Simulation summary

- S at the Σ3 (111)[1-10] symmetric tilt grain boundary in fcc Ir, substituting for Ir 1.8 Å from the boundary plane, one solute atom per 0.77 nm²: r²SCAN (remark: this method missed its lab check) energy of the segregated solute minus that of the solute on a substitutional site in bulk Ir -0.14 eV